Os2Si3 (Pbcn), small electron polaron
functional: DFT (r2SCAN)
remark: no self-trapped carrier was found
self-trapping energy: 0.00 eV

ScAlCO (P63mc), self-trapped hole
functional: DFT (r2SCAN)
remark: no self-trapped carrier was found
self-trapping energy: 0.00 eV

Ba2NdSbO6 (R-3), small electron polaron
functional: DFT (r2SCAN)
self-trapping energy: 0.76 eV
energy level below the conduction band minimum: 2.10 eV
distortion energy E_dist: 1.34 eV

MgZn2(AsO4)2 (P2_1/c), self-trapped hole (STH)
functional: DFT (r2SCAN)
self-trapping energy: 0.83 eV
E_t − E_v: 2.43 eV
distortion energy E_dist: 1.60 eV